First-principles data

Calculations on the neutral indium vacancy in tetragonal intermetallic HfNbIn (No. 107) (relative to the pure elements, supercell of 27 atoms) with DFT (PBEsol) yield a formation energy of 2.27 eV. With DFT (PBEsol), we obtain for neutral niobium on the iron site (next to 6 Fe, 4 Nb and 2 Y) in trigonal intermetallic YNb₃Fe₈ (No. 156) (relative to the pure elements, supercell of 36 atoms) a formation energy of 0.85 eV. With rVV10, we obtain for the neutral molybdenum vacancy (site 3 of 3) in tetragonal ordered W₀.₅Mo₁.₅N (No. 115) (relative to the pure elements, supercell of 24 atoms) (remark: doubtful: it includes the strain energy of another functional's geometry) a formation energy of 0.54 eV. Calculations on neutral yttrium on the potassium site (site 1 of 2) in monoclinic K₂YSbS₄ (No. 10) (relative to the pure elements, supercell of 32 atoms) with PET-OMat-S (machine-learned potential) yield a formation energy of -0.10 eV.